Calculated properties

Within r²SCAN, FLi$_4$O$_4$V [Cc] is found to have an E(VB) − E(VB−1) of 0.00 eV.
hexagonal Cu$_5$Gd was studied in r²SCAN, where its average net Bader charge per Gd atom equals 1.58 e and its average net Bader charge per Cu atom equals -0.32 e.
Within r²SCAN, Ga$_3$Ir$_2$Ni [P4/mmm] is found to have an average volume of nickel atoms by Bader partitioning of 12.1 Å3, an average volume of iridium atoms by Bader partitioning of 18.0 Å3 and an average volume of gallium atoms by Bader partitioning of 10.5 Å3.
Within r²SCAN, CeP$_2$S$_6$Tl [P2$_1$/c] is found to have an opposite-spin valence band edge below the VBM of 0.84 eV and an opposite-spin conduction band edge above the CBM of 0.81 eV.
Li$_3$Sm$_2$Te$_6$Y [C2/m] was studied in r²SCAN+rVV10, where its hole effective mass m$_h$* normal to the (001) plane equals 0.25 mₑ, its hole mass along the b-axis equals 1.4 mₑ and its a-axis hole effective mass equals 1.4 mₑ.
Ni$_4$Pd [Immm] was studied in r²SCAN, where its bare Drude plasma energy equals 6.71 eV, its minimum Drude plasma frequency over polarization directions equals 6.53 eV, its localised surface plasmon Q factor (−ε$_1$/ε$_2$) for 633 nm light equals 0.77, its absorptance averaged over the solar spectrum in the opaque limit equals 25 %, its visible transmittance T$_{vis}$ at a film thickness of 10 nm equals 20 % and its hyperbolic bandwidth equals 0.00 eV.
Within r²SCAN+U shifted to the HSE06 gap, CrCs$_2$F$_5$ORb [Fmm2] is found to have an index of refraction for a-polarized light (589 nm) of 1.57, a refractive index n$_b$ at 589 nm of 1.56 and a refractive index n$_c$ at 589 nm of 1.70.
Mn$_2$NiO$_4$ [Imma] was studied in r²SCAN+U, where its 300 K effective density of valence-band states N$_V$ equals 1.2e+20 cm⁻³, its energy separation to the next valence band of the same spin equals 0.15 eV and its ΔE to VB top of opposite spin equals 0.17 eV.
IInO$_6$Pb [P312] was studied in r²SCAN, where its Pb 6s electron count per atom (filled states) equals 1.9, its Pb 6s-band center vs. VBM (occupied states) equals -5.34 eV, its Pb 6p electron count per atom (filled states) equals 0.8, its Pb 6p-band center vs. VBM (occupied states) equals -3.62 eV, its In 5s electron count per atom (filled states) equals 0.5 and its In 5s-band center vs. VBM (occupied states) equals -5.63 eV.
Within r²SCAN, Ca$_8$N$_4$P [F$\bar{4}$3m] is found to have an elastic modulus c$_{11}$ of 58.6 GPa, an elastic modulus c$_{12}$ of 49.2 GPa and an elastic modulus c$_{44}$ of 21.5 GPa.
CrNb$_2$O$_6$ [C2/c] was studied in HSE06, where its calculated E$_g$ (direct) equals 2.79 eV.
Within r²SCAN, Fe4CoNi7 [P-1] is found to have a μ_0M_s of 1.63 T and a spin polarisation at the Fermi level of -55 %.